First-principles data

Within r2SCAN, Zr3S in Cmcm is found to have an elastic stiffness C11 of 205 GPa, an elastic stiffness C12 of 64.7 GPa, an elastic stiffness C13 of 109 GPa, an elastic stiffness C22 of 195 GPa, an elastic stiffness C23 of 91.7 GPa and an elastic stiffness C33 of 181 GPa. Within r2SCAN, TiTaNi6 in P-6m2 is found to have an elastic stiffness C11 of 390 GPa, an elastic stiffness C12 of 162 GPa, an elastic stiffness C13 of 137 GPa, an elastic stiffness C33 of 415 GPa and an elastic stiffness C44 of 71.1 GPa. Sr3UO6 in P21/c was studied in r2SCAN, where its elastic stiffness C11 equals 168 GPa, its elastic stiffness C12 equals 79.3 GPa, its elastic stiffness C13 equals 66.8 GPa, its elastic stiffness C22 equals 180 GPa, its elastic stiffness C23 equals 65.3 GPa and its elastic stiffness C33 equals 150 GPa. Within r2SCAN, CrFeGeRu in F-43m is found to have an elastic stiffness C11 of 343 GPa, an elastic stiffness C12 of 143 GPa and an elastic stiffness C44 of 147 GPa. CrMo8 in I4/mmm was studied in r2SCAN, where its elastic stiffness C11 equals 468 GPa, its elastic stiffness C12 equals 133 GPa, its elastic stiffness C13 equals 134 GPa, its elastic stiffness C33 equals 467 GPa, its elastic stiffness C44 equals 102 GPa and its elastic stiffness C66 equals 99.2 GPa. Within r2SCAN, V4WRh in C2/m is found to have an elastic stiffness C46 of -2.3 GPa. Within r2SCAN, CuRu5Sc6 in Immm is found to have an elastic stiffness C11 of 217 GPa, an elastic stiffness C12 of 88.3 GPa, an elastic stiffness C13 of 117 GPa, an elastic stiffness C22 of 239 GPa, an elastic stiffness C23 of 90.7 GPa and an elastic stiffness C33 of 219 GPa. Within r2SCAN, CaCu2Ge2Mg in P-3m1 is found to have an elastic stiffness C11 of 181 GPa, an elastic stiffness C12 of 49.6 GPa, an elastic stiffness C13 of 35.9 GPa, an elastic stiffness C33 of 101 GPa, an elastic stiffness C44 of 37.3 GPa and an elastic stiffness C14 of 10.4 GPa. CFe2Ho2Si2 in C2/m was studied in r2SCAN, where its elastic stiffness C11 equals 222 GPa, its elastic stiffness C12 equals 46.4 GPa, its elastic stiffness C13 equals 37.9 GPa, its elastic stiffness C22 equals 244 GPa, its elastic stiffness C23 equals 90.6 GPa and its elastic stiffness C33 equals 199 GPa. CoCu2O3 in Pmmn was studied in r2SCAN+U, where its elastic stiffness C11 equals 338 GPa, its elastic stiffness C12 equals 110 GPa, its elastic stiffness C13 equals 102 GPa, its elastic stiffness C22 equals 156 GPa, its elastic stiffness C23 equals 65.3 GPa and its elastic stiffness C33 equals 118 GPa. Within r2SCAN, Al3AuY3 in C2/m is found to have an elastic stiffness C44 of 59.4 GPa, an elastic stiffness C55 of 40.7 GPa, an elastic stiffness C66 of 43.4 GPa, an elastic stiffness C15 of -1.2 GPa, an elastic stiffness C25 of 3.5 GPa and an elastic stiffness C35 of 2.9 GPa. Within r2SCAN, Ba3Sr2Al5Sn in P-6m2 is found to have an elastic stiffness C11 of 60.4 GPa, an elastic stiffness C12 of 22.0 GPa, an elastic stiffness C13 of 21.2 GPa, an elastic stiffness C33 of 59.8 GPa and an elastic stiffness C44 of 21.4 GPa. huttonite (thorium(IV) silicate) was studied in r2SCAN, where its elastic stiffness C44 equals 66.1 GPa, its elastic stiffness C55 equals 60.3 GPa, its elastic stiffness C66 equals 59.3 GPa, its elastic stiffness C15 equals -0.4 GPa, its elastic stiffness C25 equals -15.2 GPa and its elastic stiffness C35 equals -13.5 GPa. CaGa2PtRh in P4/nmm was studied in r2SCAN, where its elastic stiffness C11 equals 149 GPa, its elastic stiffness C12 equals 87.2 GPa, its elastic stiffness C13 equals 104 GPa, its elastic stiffness C33 equals 153 GPa, its elastic stiffness C44 equals 28.4 GPa and its elastic stiffness C66 equals 37.6 GPa. Within r2SCAN, Ca2LaSi6 in P6/mmm (remark: elastically unstable) is found to have an elastic stiffness C11 of 76.0 GPa, an elastic stiffness C12 of 102 GPa, an elastic stiffness C13 of 41.4 GPa, an elastic stiffness C33 of 95.7 GPa and an elastic stiffness C44 of 49.5 GPa. Within r2SCAN, Co2AlB2 in Cmmm is found to have an elastic stiffness C11 of 405 GPa, an elastic stiffness C12 of 188 GPa, an elastic stiffness C13 of 150 GPa, an elastic stiffness C22 of 338 GPa, an elastic stiffness C23 of 152 GPa and an elastic stiffness C33 of 344 GPa. Cu3InSe4 in I-42m was studied in r2SCAN, where its elastic stiffness C11 equals 81.3 GPa, its elastic stiffness C12 equals 64.4 GPa, its elastic stiffness C13 equals 62.6 GPa, its elastic stiffness C33 equals 78.5 GPa, its elastic stiffness C44 equals 24.1 GPa and its elastic stiffness C66 equals 28.7 GPa. Within r2SCAN, Ba5Sn4 in C2/m is found to have an elastic stiffness C44 of 26.4 GPa, an elastic stiffness C55 of 16.0 GPa, an elastic stiffness C66 of 18.6 GPa, an elastic stiffness C15 of -3.8 GPa, an elastic stiffness C25 of 0.1 GPa and an elastic stiffness C35 of -9.3 GPa. Within r2SCAN, CaMg4Zn2 in P42/mnm is found to have an elastic stiffness C11 of 57.2 GPa, an elastic stiffness C12 of 33.4 GPa, an elastic stiffness C13 of 32.2 GPa, an elastic stiffness C33 of 70.7 GPa, an elastic stiffness C44 of 28.5 GPa and an elastic stiffness C66 of 22.4 GPa. Ga2NiSc4Zn in R-3m was studied in r2SCAN, where its elastic stiffness C11 equals 170 GPa, its elastic stiffness C12 equals 62.4 GPa, its elastic stiffness C13 equals 44.5 GPa, its elastic stiffness C33 equals 191 GPa, its elastic stiffness C44 equals 43.6 GPa and its elastic stiffness C14 equals -16.6 GPa. BaGeMg3N4 in Cm was studied in r2SCAN, where its elastic stiffness C44 equals 76.5 GPa, its elastic stiffness C55 equals 83.3 GPa, its elastic stiffness C66 equals 84.6 GPa, its elastic stiffness C15 equals 2.1 GPa, its elastic stiffness C25 equals 0.2 GPa and its elastic stiffness C35 equals -7.9 GPa. FeO8P2W in P2_1/m was studied in r2SCAN+U, where its elastic stiffness C44 equals 36.3 GPa, its elastic stiffness C55 equals 38.5 GPa, its elastic stiffness C66 equals 31.8 GPa, its elastic stiffness C15 equals 1.7 GPa, its elastic stiffness C25 equals 9.2 GPa and its elastic stiffness C35 equals 10.6 GPa. Within r2SCAN, PrNiSi2 in Cmcm is found to have an elastic stiffness C11 of 186 GPa, an elastic stiffness C12 of 86.2 GPa, an elastic stiffness C13 of 65.9 GPa, an elastic stiffness C22 of 198 GPa, an elastic stiffness C23 of 88.2 GPa and an elastic stiffness C33 of 221 GPa. CaRh2GeSi in I4mm was studied in r2SCAN, where its elastic stiffness C11 equals 228 GPa, its elastic stiffness C12 equals 96.6 GPa, its elastic stiffness C13 equals 69.9 GPa, its elastic stiffness C33 equals 176 GPa, its elastic stiffness C44 equals 67.7 GPa and its elastic stiffness C66 equals 108 GPa. Ca2O6OsSc in P2_1/c was studied in r2SCAN, where its elastic stiffness C46 equals -0.6 GPa. brenkite (CCa2F2O3) was studied in r2SCAN, where its elastic stiffness C11 equals 138 GPa, its elastic stiffness C12 equals 74.6 GPa, its elastic stiffness C13 equals 51.0 GPa, its elastic stiffness C22 equals 161 GPa, its elastic stiffness C23 equals 73.2 GPa and its elastic stiffness C33 equals 84.1 GPa. C20H16N2O8 in P-1 was studied in r2SCAN+rVV10, where its elastic stiffness C11 equals 26.0 GPa, its elastic stiffness C12 equals 13.0 GPa, its elastic stiffness C13 equals 8.5 GPa, its elastic stiffness C22 equals 20.5 GPa, its elastic stiffness C23 equals 9.7 GPa and its elastic stiffness C33 equals 25.2 GPa. Cu2HfSeTe2 in C2/m was studied in r2SCAN, where its elastic stiffness C44 equals 20.9 GPa, its elastic stiffness C55 equals 26.7 GPa, its elastic stiffness C66 equals 21.6 GPa, its elastic stiffness C15 equals 10.7 GPa, its elastic stiffness C25 equals 5.4 GPa and its elastic stiffness C35 equals 7.1 GPa. O3SiSn in P2/c was studied in r2SCAN, where its elastic stiffness C11 equals 63.7 GPa, its elastic stiffness C12 equals 17.2 GPa, its elastic stiffness C13 equals 27.2 GPa, its elastic stiffness C22 equals 117 GPa, its elastic stiffness C23 equals 19.5 GPa and its elastic stiffness C33 equals 104 GPa. Within r2SCAN, Zn8Se7S in F-43m is found to have an elastic stiffness C11 of 91.8 GPa, an elastic stiffness C12 of 53.9 GPa and an elastic stiffness C44 of 42.3 GPa. C6H4LiNO3 in C2/c was studied in r2SCAN+rVV10, where its elastic stiffness C11 equals 81.1 GPa, its elastic stiffness C12 equals 18.7 GPa, its elastic stiffness C13 equals 6.4 GPa, its elastic stiffness C22 equals 18.3 GPa, its elastic stiffness C23 equals 11.3 GPa and its elastic stiffness C33 equals 34.6 GPa. Within r2SCAN, SrLaO2(O2) in Cm is found to have an elastic stiffness C44 of 21.1 GPa, an elastic stiffness C55 of 35.9 GPa, an elastic stiffness C66 of 22.6 GPa, an elastic stiffness C15 of -0.4 GPa, an elastic stiffness C25 of 8.8 GPa and an elastic stiffness C35 of 16.1 GPa.